With r2SCAN meta-GGA, we obtain for orthorhombic ZrNiZn2 in Pmmn a C44 of 48.8 GPa, a C55 of 52.7 GPa and a C66 of 78.0 GPa.
Calculations on orthorhombic MgPtGa4 in Cmcm with r2SCAN meta-GGA yield a C11 of 90.8 GPa, a C12 of 72.5 GPa, a C13 of 74.1 GPa, a C22 of 194 GPa, a C23 of 58.2 GPa and a C33 of 112 GPa.
Calculations on rhombohedral AgCo3Pd2Se8 in R3m with r2SCAN meta-GGA yield a C11 of 128 GPa, a C12 of 68.2 GPa, a C13 of 82.6 GPa, a C33 of 137 GPa, a C44 of 22.2 GPa and a C14 of 1.7 GPa.
Calculations on Ag3GeF9 in C2/c with r2SCAN meta-GGA yield a C11 of 94.4 GPa, a C12 of 23.7 GPa, a C13 of 25.0 GPa, a C22 of 35.4 GPa, a C23 of 26.1 GPa and a C33 of 72.6 GPa.
Calculations on Zn3(AsO4)2 in P21/c with r2SCAN meta-GGA yield a C46 of -0.5 GPa.
Calculations on orthorhombic NbCoP in Pnma with r2SCAN meta-GGA yield a C44 of 148 GPa, a C55 of 132 GPa and a C66 of 155 GPa.
With r2SCAN meta-GGA, we obtain for cubic LaSc7 in Fm-3m a C11 of 65.3 GPa, a C12 of 38.4 GPa and a C44 of 42.8 GPa.
Calculations on tetragonal Ba2Pt3AgGa4 in P-4m2 with r2SCAN meta-GGA yield a C11 of 115 GPa, a C12 of 64.2 GPa, a C13 of 75.9 GPa, a C33 of 102 GPa, a C44 of 29.4 GPa and a C66 of 5.7 GPa.
Calculations on tetragonal Nb2Mo in I4/mmm with r2SCAN meta-GGA yield a C11 of 353 GPa, a C12 of 135 GPa, a C13 of 137 GPa, a C33 of 310 GPa, a C44 of 32.4 GPa and a C66 of 38.5 GPa.
Calculations on Pd4Cu5Al in P-1 with r2SCAN meta-GGA yield a C24 of -8.1 GPa, a C25 of 8.7 GPa, a C26 of 13.9 GPa, a C34 of -13.3 GPa, a C35 of -23.7 GPa and a C36 of 3.6 GPa.
With r2SCAN meta-GGA, we obtain for monoclinic CaWO4 in P2/c a C44 of 44.8 GPa, a C55 of 56.9 GPa, a C66 of 30.1 GPa, a C15 of -5.2 GPa, a C25 of -43.3 GPa and a C35 of 9.5 GPa.
Calculations on monoclinic BaCuZn4 in C2/m with r2SCAN meta-GGA yield a C44 of 6.6 GPa, a C55 of 17.1 GPa, a C66 of 22.9 GPa, a C15 of -5.9 GPa, a C25 of -17.4 GPa and a C35 of -2.3 GPa.